Formula	Space group	Case	Functional	Remark	Result
ordered In0.5Ga0.5Te	-	2D slab, 2L, θ = 180°, Te atop In	HSEsol	-	calculated min. direct gap 1.519 eV
TaV	Cmmm	1 + 1 superlattice	PBE+SOC	-	calculated band gap 0.0 eV
ordered TiMo0.5W0.5Se4	P-6m2	superlattice period 1 + 1	GFN1-xTB (tight binding)	doubtful: it relaxed to a cell whose proportions differ from the given one's by over 8%	volume 19 Å³ per atom
ordered In0.5Ga0.5As0.5P0.5	P-4m2	superlattice period 4 + 4	DFT (PBEsol)	-	volume 24 Å³ per atom
EuIn2Ge2	P4mm	-	DFT (PBEsol)	-	formation energy -0.2 eV/atom
PtPdGe2	Pmc21	-	DFT (PBE)	-	formation energy -0.5 eV/atom
NbMoSe2S2	Cm	superlattice period 1 + 1	r²SCAN+D3(BJ)	-	volume 20 Å³ per atom
NiPd	P4/mmm	superlattice period 3 + 3	MACE-MPA-0 (machine-learned potential)	-	volume 13 Å³ per atom
ordered InP0.5Sb0.5	R3m	-	AM05	-	volume 31 Å³ per atom
AlBN2	P3m1	-	PET-OMAD-S (machine-learned potential)	-	formation energy -1.1 eV/atom
NaAgTe	P4/nmm	-	SevenNet-0 (machine-learned potential)	-	formation energy -0.6 eV/atom
ordered ZnS0.25Se0.25Te0.5	P4mm	-	DFT (PBE)	-	formation energy -0.3 eV/atom